Calculated properties

Crystal	Space group	Case	Theory	Remark	Net magnetic moment [μB per atom]	experiment
tetragonal C1 Co4 Fe2 Ge2(101)	I4/mmm	t$_{film}$ = 16.5 Å	PBEsol	-	0.20	-
Fe2Nb2O7	C2/m	(010) surface, 8.1 Å film	HSE06	-	0.73	-
orthorhombic Cr1 S3 Th1(100)	Pnma	t$_{film}$ = 7.1 Å	HSE06	not the ground state	0.80	-
hexagonal Mn1 Ni3	P6$_3$/mmc	-	r2SCAN	-	1.45	Ni0.75Mn0.25 (Pm-3m): saturation moment per atom 1.02 μB (atomically ordered)
triclinic Al1 Br1 Cl5 Ti1	P1	-	HSE06	-	0.12	-
monoclinic CuC$_4$N$_2$H$_4$Cl$_2$	C2/m	2D form, layer count 3	LDA	-	0.08	-
trigonal I6 Mg2 Mn1	P$\bar{3}$1m	-	r2SCAN	-	0.56	-
rhombohedral Co1 Cu2 Ni1(11$\bar{2}$0)	R3m	t$_{film}$ = 3.7 Å	HSE06	-	0.75	-
MoCo2	Cmcm	(001) surface, 10.2 Å film	HSE06	-	1.00	-
trigonal Co1 Rh1(10$\bar{1}$0)	P$\bar{3}$m1	t$_{film}$ = 11.3 Å	HISS	-	1.73	-
CrZrTaC3	Imm2	-	rVV10	-	0.36	-
orthorhombic Co2 Fe1 Si2	Pmma	-	optB86b-vdW	-	0.43	-